DFT results

| Crystal | Symmetry | System | Method | Remark | Electron band mass [m_e] |
|---|---|---|---|---|---|
| In₂AlN₃ | Cmc2₁, no. 36 | - | r2SCAN, without spin-orbit coupling, over all directions | - | 0.16 |
| ScGaO3 | P63cm | - | r2SCAN+rVV10 | - | 0.46 |
| CuBe₂InS₄ | I-42m, no. 121 | - | r2SCAN, without spin-orbit coupling, over all directions | - | 0.32 |
| LaYO₃ (lanthanum yttriate) | Ibca, no. 73 | - | HSE06 with spin-orbit coupling where it matters, over all directions | - | 0.58 |
| ordered MgSe₀.₂S₀.₈ | I4/mmm, no. 139 | - | DFT-r2SCAN | - | 0.36 |
| SrSiO₃ (strontium metasilicate) | Pm-3m, no. 221 | - | r2SCAN, without spin-orbit coupling, over all directions | - | 0.34 |
| breyite (CaSiO3) | P-1 | - | r2SCAN+rVV10 | - | 0.51 |
| In₂TeS₄ | I4/m, no. 87 | - | r2SCAN+rVV10, without spin-orbit coupling, over all directions | - | 0.33 |
| Ba₂Lu₂O₅ | Pbam, no. 55 | - | r2SCAN, without spin-orbit coupling, over all directions | - | 0.93 |
| ZrSiO4 | I41/amd | - | r2SCAN+rVV10 | - | 3.20 |
| Li₂SnTeO₆ | Pnn2, no. 34 | - | r2SCAN, without spin-orbit coupling, over all directions | - | 0.46 |
| BaZr2O5 | Pnma | - | HSE06 with spin-orbit coupling where it matters, over all directions | - | 2.35 |
| MgZr₂O₅ | Cmcm, no. 63 | - | HSE06 with spin-orbit coupling where it matters, over all directions | - | 1.63 |
| SrCu₂GeS₄ | P3₂21, no. 154 | - | r2SCAN, without spin-orbit coupling, over all directions | - | 0.66 |
| monoclinic lanthanum orthotantalate | - | - | HSE06 with spin-orbit coupling where it matters, over all directions | - | 1.25 |
| Li₄Hf₃S₈ | R-3m, no. 166 | - | r2SCAN+rVV10 | - | 0.59 |
| CsTlO₂ | P6₃/mmc, no. 194 | - | r2SCAN, over all directions | - | 0.35 |
| SnSe₁₅O₃₂ | Cm, no. 8 | carriers: electrons | HSE06 with spin-orbit coupling where it matters, over all directions | - | 1.89 |
| Ga₄Al₂O₉ | P-3c1, no. 165 | - | HSE06 with spin-orbit coupling where it matters, over all directions | - | 0.32 |
| PrGaO3 | Pnma | - | HSE06 with spin-orbit coupling where it matters, over all directions | without spin-orbit coupling | 0.44 |
| CaZnSe₂ | P-4m2, no. 115 | - | r2SCAN+rVV10, without spin-orbit coupling, over all directions | - | 0.22 |
| CuHg₂GaS₄ | I-4, no. 82 | - | r2SCAN, without spin-orbit coupling, over all directions | - | 0.06 |
| Sr₂ZnTeO₆ | C2/m, no. 12 | - | HSE06 with spin-orbit coupling where it matters, over all directions | - | 0.35 |
| Pb₃TeSe₂ | P-3m1, no. 164 | - | r2SCAN, over all directions | - | 0.17 |